Simulation summary

Calculations on the reaction Zn* + 2 HCl(g) + 2 N2H4(g) → Zn vacancy holding 2 H + ZnCl2(N2H4)2(g) at a top Zn atom (originally bonded to 3 O) on clean w-ZnO(10-10) (surface area of 1.34 nm² per cell) with r2SCAN+rVV10 (remark: not checked against measurements; the last uptake includes an O atom's return to its site) yield an overall reaction energy, normalised to the number of atoms removed of -3.28 eV. With r2SCAN on r2SCAN+rVV10 geometries, we obtain for a slab model of the orthorhombic Pca21 Hf0.5Zr0.5O2 (100) surface (free-standing, 6 cation layers) (Ps along c, interleaved Hf and Zr atomic layers, nothing adsorbed) (remark: not checked against measurements) an E_surf (mean of both faces) of 1.60 J m-2, a relative energy with the bulk monoclinic (P21/c) phase set to zero of 479.6 meV per cation, an energy of the parent bulk crystal relative to the bulk monoclinic (P21/c) phase of 54.6 meV per cation and a vacuum level offset ΔE_vac (positive polar face minus negative polar face) of -0.20 eV. Calculations on an O atom (bonded to 3 In and 1 Ga at 1.91 to 2.23 Å) in low-density a-InGaZnO4 (ρ = 5.24 g/cm³) (quenched structure 8, no defects) with HSE06 on r2SCAN geometries (remark: such values missed their lab check; a learned potential made the glass) yield a ¹⁷O quadrupolar coupling constant C_Q of -1.95 MHz. With PBEsol on r2SCAN geometries, we obtain for a lattice Ge atom given an initial recoil energy in SiGe in F-43m (E_recoil = 24.8 eV, single run, T = 0 K, N = 144 atoms, CN = 4 (Si), PKA direction [0.75 0.4 1], 54° off the PKA→Si bond vector, impact parameter b = 1.3 Å to Ge 3.7 Å ahead) (remark: not checked against measurements; may depend on the cell's size, as an interstitial ended nearer an image of its vacancy) an E_stored (relaxed defect configuration) of 5.16 eV. Calculations on an O vacancy in a stack of orthorhombic Hf0.5Zr0.5O2 between TiN(111) electrodes (interface 1, 1.1 Å from the electrode's outermost plane, site bonded to 3 Ti and 1 Zr, 6.3×10¹³ /cm²) with DFT (PBEsol) (remark: one site in one model; not checked against measurements) yield a formation energy at the metal gate Fermi level, chemical potential from O2 molecules of 5.48 eV, a scavenging energy for moving this site's O to an interstitial site inside the electrode (negative = favourable) of 6.58 eV, an O scavenging energy, site to pre-existing electrode N vacancy (negative if favorable) of 0.94 eV and a relocation energy of oxygen from this site to the nearest interface (negative if favorable) of -0.02 eV. Calculations on a vacancy of Si next to interstitial F in diamond cubic Si in Fd-3m (charge +1, Cs symmetry) with HSE06 at r2SCAN's lattice (remark: the structure may be metastable in r2SCAN) yield a length of the F–Si bond at the defect center in a supercell of 64 lattice sites with single-k-point sampling of 1.653 Å. Calculations on initially bare α-Al2O3(0001), after adsorbing 0.7 HCl per nm² (1.37 nm² cell) with r2SCAN+rVV10 yield a mean QTAIM (Bader) atomic charge of added Cl bonded to 1 Al of -0.85 e and a d_Cl-Al (avg.), added Cl bound to 1 Al of 2.121 Å. With RPBE-D3//r2SCAN+rVV10, we obtain for H2O adsorbed on α-cristobalite SiO2(101) with 4.9 Si-H per nm² (coverage 0.61 per nm², intact) (remark: not checked against measurements) an E_slab+ads − E_slab − E_ads,free of -0.20 eV. With r2SCAN+rVV10, we obtain for the etch step (*Ge)(*GeH)2GeH + HF(g) + H2O(g) → (*Ge)(*GeH)GeHF + *GeH2 + H2O(g) (HF breaking the Ge-Ge chain bond, with H2O as the proton's relay) on Ge(110), with one H on each top Ge atom (1.36 nm² cell) (remark: its k-points omit Γ, so the gap may be too wide) a bottom of the slab's unoccupied states relative to vacuum at the end of the step, with any evolved gas removed of -3.05 eV. Calculations on the reaction [C4H10O3P]H* + MoCl5 → [C4H10O3P]MoCl4* + HCl at a full inhibitor layer of butylphosphonic acid (bound by BuPO3H2 → PC4H10O3* + ½ H2; 5.4 per nm²) on W (110), bare (1.48 nm² supercell, gas pressure 10 Pa) with transition-state theory on optB88-vdW//r2SCAN+rVV10 (remark: not checked against measurements; each molecule is taken to wait as the bound ion; from a constrained structure, not a true saddle; with estimated vibrations) yield a log10 of the probability of reaction per gas-surface collision at 400 °C of -11.7. Calculations on CH3Cl on a ScSi(010) surface terminated by both Sc and Si atoms (indexed with c < a < b) with rev-vdW-DF2 (remark: the program warned about an electronic state) yield a minimum adsorbate–surface Cl–Sc distance of 2.68 Å, a maximum C–H bond distance in the adsorbate of 1.10 Å and a C–Cl bond length in the adsorbate of 1.82 Å. With r2SCAN-D4//ωB97X-D3(BJ), we obtain for the gas-phase dissociative ionization e⁻ + GeMe3(CH2Ph) → GeMe3⁺ + CH2Ph + 2 e⁻ (remark: not checked against measurements) a thermochemical threshold at 0 K of 9.04 eV. With PBEsol + Boltzmann transport with a constant mean free path, we obtain for Nb5Se4 in I4/m (r2SCAN structure) (remark: the same calculation in r2SCAN missed its lab check) an apparent charge-carrier density from the modulus of the mean Hall constant at 295 K of 2.58 ×10²² cm⁻³ and a Hall mobility μH at 295 K per nanometer of mean free path of 1.15 cm2/V·s. Calculations on the gas-phase reaction Cr(mmp)3 → Cr(mmp)2 + mmp (mmp: 1-methoxy-2-methyl-2-propoxo) with ωB97M(2)//PBE0-D3(BJ) (remark: not checked against measurements) yield a bond dissociation energy at 298 K (as an enthalpy) of 339.3 kJ/mol. With rev-vdW-DF2, we obtain for Mo(PhEt)2 adsorbed on Mo(110) precovered with 9.1 O per nm² (1.75 nm² cell, PhEt: ethylbenzene) (remark: includes a transfer of charge that depends on the cell, and is probably overstated) a maximum C-C bond length within the adsorbate of 1.53 Å and a maximum Mo–C bond distance in the adsorbate of 2.31 Å. With r2SCAN+rVV10//rev-vdW-DF2, we obtain for Al–ligand bond cleavage on Al-terminated Al3Ta(110) (Al(CH3CH(CH2)CH3)I* → AlI* + CH3CH(CH2)CH3*) (remark: this method puts whole depositions too far uphill; the surface itself rearranges) a ΔE_rxn (species adsorbed separately) of 0.76 eV. With r2SCAN meta-GGA, we obtain for a Ga atom (bonded to 4 O; 3.97 Å from the defect) at an O vacancy holding one H (charge +1; as H on metal; the missing O was bonded to 2 In and 1 Ga; nearest metals In at 2.1 Å, In at 2.1 Å, Ga at 2.8 Å, Zn at 3.7 Å and Ga at 3.9 Å) in amorphous InGaZnO_x (In/Ga/Zn molar ratio 2/1/1) (remark: such values missed their lab check; a learned potential made the glass; includes a lasting rearrangement of the glass) a gallium-71 quadrupolar coupling C_Q of 26.0 MHz and a quadrupolar asymmetry parameter ηQ of 0.36. With r2SCAN+rVV10, we obtain for the reaction MoCp2H2 → MoH(C5H5)2* + H* (MoCp2H2 = bis(cyclopentadienyl)dihydridomolybdenum) on Pt (111), bare (A = 1.07 nm² per cell) (remark: its electronic state is in doubt) a dTS(Mo–H) of the bond cleaved in the reaction of 2.69 Å and a lower bound on the imaginary frequency of the transition state of 533 cm^-1. Calculations on the gas-phase reaction AlH2(Me-amd) → AlH(Me-amd) + H (Me-amd: N,N'-dimethylacetamidinate) with CCSD(T)//PBE0-D3(BJ) (remark: not checked against measurements) yield an enthalpy of reaction at 298 K of 365.9 kJ/mol. With scalar-relativistic r2SCAN, we obtain for the isolated neutral Sb–Ir diatomic system (most stable electronic state found) an E(HOMO) at a distance of 0.9 Å of -5.28 eV, an E(HOMO) at a distance of 1 Å of -5.62 eV, an E(HOMO) at a distance of 1.1 Å of -5.32 eV, an E(HOMO) at a distance of 1.2 Å of -4.91 eV, an E(HOMO) at a distance of 1.3 Å of -4.35 eV and an E(HOMO) at a distance of 1.4 Å of -4.18 eV. With r2SCAN+rVV10, we obtain for the reaction Si-C + H2O → Si-OH + H-C of one molecule with one Si-C bond in hydrogenated amorphous silicon carbonitride (SiCN:H) with 21% H (modelled as Si46N32C26H28) (at one 1.91 Å bond picked for a low product, with the attacked Si bonded to 2 N and 2 C, and the leaving C to 1 H and 3 Si at angles of 84°, 114° and 122° to the bond, at the transition state) (remark: the glass is a bond-switching model) a net Bader charge of the silicon atom under attack of 2.99 e, a Bader charge q(C) of the leaving atom of -1.95 e, a Bader charge on the O atom of the molecule of -1.40 e and a q_Bader(transferred H) of 0.58 e. Calculations on a Mg-for-Si substitution adjacent to the N vacancy in β-Si3N4 (charge -2, spin 1/2, on the N site with 3 Si at a mean 1.73 Å, about Cs symmetry, nucleus: Si with 3 N at 1.78 Å, with the most spin) with PBEsol on HSE06 geometries (remark: the isotropic part lacks core polarization) yield an isotropic HFCC of ²⁹Si of -783 MHz and an anisotropic part b of the silicon-29 hyperfine interaction (where A∥ = a + 2b) of -28.6 MHz. Calculations on a neutral In atom on Ga's site in clean GaN(11-20) surface (A = 1.14 nm² per surface cell) with r2SCAN+rVV10 yield an average bond length between In in the outermost atomic layer and its host neighbors of 2.09 Å, an average bond distance ⟨r⟩ to the surrounding host atoms for In in the second atomic plane of 2.12 Å, an avg. In-host bond length (In in atomic layer 3) of 2.12 Å, a mean length of the In atom's bonds to the host (in the fourth atomic layer) of 2.11 Å and a mean length of the In atom's bonds to the host (in the fifth atomic layer) of 2.11 Å. With r2SCAN meta-GGA, we obtain for interstitial H near the SiO2/Si(001) interface (7.1 Å into Si, measured from interface 1, 2 Si bonds (q = +1), 1 Si bonds (q = -1)) (remark: one site in one model; a metastable level in HSE06; its depth differs with its charge; the same calculation in HSE06 missed its lab check) a (0/-1) charge transition level above the Si VBM of 0.53 eV.